Calculated properties

the acid hydrolysis of the P–F bond in [PH(O)$_2$–F]⁻ by H$_3$O⁺ in aqueous solution (3 further explicit waters, etchant at 1 mol/L, associative path) was studied in PBE0-D3(BJ)/SMD//B3LYP-D4 (remark: this method missed its lab check; in ωB97M-V/SMD it lies below a neighboring minimum, so is no barrier from that side; probably too high, as the hydronium must stay beside the bond), where its ΔG of TS2 vs. separated reactants (H transfer, 25 °C) equals 71.5 kJ/mol. Within DLPNO-CCSD(T)/CBS//B3LYP-D4 plus ωB97M-V/SMD solvation, the aqueous cleavage of the Si-H bond of SiH(SiH3)2-H (a cluster model of silicon) by two HF (3 further explicit waters, etchant at 1 mol/L, its parts already together, associative path) (remark: this method missed its lab check; in ωB97M-V/SMD it lies below a neighboring minimum, so is no barrier from that side) is found to have a Gibbs free energy of TS2 (Si–H bond cleavage with H transfer) relative to the separated reactants at 25 °C of 103.9 kJ/mol. the acid hydrolysis of the B–F bond in [B(OH)F$_2$–F]⁻ by H$_3$O⁺ in aqueous solution (3 further explicit waters, etchant at 1 mol/L, dissociative path) was studied in DLPNO-CCSD(T)/CBS//B3LYP-D4 plus ωB97M-V/SMD solvation (remark: this method missed its lab check; no saddle was found, so a constrained structure stands in for it), where its Gibbs free energy of TS2 (B–O bond formation) relative to the separated reactants at 25 °C equals 71.5 kJ/mol. the aqueous-phase reaction Si(GeH$_3$)(SiH$_3$)(OH)-SiH$_3$ + HF$_2$⁻ (Si–Si cleavage, SiGe cluster model) (3 further explicit waters, etchant at 1 mol/L, associative path) was studied in ωB97M-V/SMD//B3LYP-D4 (remark: this method missed its lab check; no saddle was found, so a constrained structure stands in for it), where its ΔG$_{TS2}$ (Si-Si breaking, T = 25 °C, relative to the free reactants) equals 70.2 kJ/mol.